Computed values

[r2SCAN+rVV10] NaAg3TiSe4 (P-43m), Cl substituting for Se, 1 in 16 (remark: doubtful: the run may have ended in a false, metastable or unconverged electronic or spin state): calculated largest gap near EF = 1.119 eV, calculated E_LUMO − E_HOMO = 0.000 eV